a bilayer of GaSe-type Ga2SeTe (Se-Ga-Ga-Te from the bottom) in AbbA CaaC stacking, sites lettered from the bottom, anions in capitals
functional: HSE06-D3(BJ) on r2SCAN+rVV10 geometries
remark: not checked against measurements
out-of-plane potential difference (top minus bottom, in vacuum): 677.9 mV

bilayer of GaSe-type GaInSe2 (Se-Ga-In-Se from the bottom) on ZrSe2 midway between AbC AbbA and AbC BccB stacking, sites lettered from the bottom, anions in capitals, strained to a common lattice
functional: optB86b-vdW
remark: not checked against measurements
out-of-plane potential difference (top minus bottom, in vacuum): -200.7 mV

AbC/AbC-stacked ZrSSe over HfSe$_2$ (Se, Zr and S planes from the bottom up), sites lettered from the bottom, anions in capitals, strained to a common lattice
functional: HSE06-D3(BJ) on r2SCAN+rVV10 geometries
remark: not checked against measurements
out-of-plane potential difference (top minus bottom, in vacuum): 35.5 mV

stack of two α-In$_2$Se$_3$-type Ga$_2$Te$_3$ quintuple layers in the AbBcA BaCcB configuration with their tetrahedrally coordinated sides at the outer surfaces, sites lettered from the bottom, anions in capitals
functional: optB86b-vdW
remark: not checked against measurements; rough, as the gap is nearly or fully closed; a layer's own planes slip at some shifts, so it may keep its form only by symmetry
out-of-plane potential difference (top minus bottom, in vacuum): 17.3 mV
frequency of the shearing vibration between rigid layers: 12.3 cm^-1
rigid-layer breathing mode frequency: 20.4 cm^-1
atom-averaged electrostatic potential of the upper layer minus that of the lower layer: 9.0 mV

2L MoSSe (SeMoS–SMoSe, AbA BcB stacking), at +4% biaxial strain, sites lettered from the bottom, anions in capitals
functional: HSE06-D3(BJ) on r2SCAN+rVV10 geometries
remark: not checked against measurements
out-of-plane potential difference (top minus bottom, in vacuum): -69.7 mV

bilayer of BiTeBr (Te-Bi-Br from the bottom) in AbC BcA stacking, sites lettered from the bottom, anions in capitals
functional: rev-vdW-DF2
remark: not checked against measurements
out-of-plane potential difference (top minus bottom, in vacuum): -1544.6 mV
frequency of the shearing vibration between rigid layers: 10.9 cm^-1
rigid-layer breathing mode frequency: 22.0 cm^-1

bilayer of GaSe-type Ga2SSe (Se-Ga-Ga-S from the bottom) on ZrS2 in AbC CbbC stacking, sites lettered from the bottom, anions in capitals, strained to a common lattice
functional: rev-vdW-DF2
remark: not checked against measurements
out-of-plane potential difference (top minus bottom, in vacuum): -46.5 mV

bilayer of GaSe-type In2SSe (S-In-In-Se from the bottom) in AbbA BccB stacking, sites lettered from the bottom, anions in capitals
functional: r2SCAN+rVV10
remark: not checked against measurements
out-of-plane potential difference (top minus bottom, in vacuum): 323.7 mV
Δn$_e$ transferred from the lower to the upper layer: 0.96 ×10¹² cm⁻²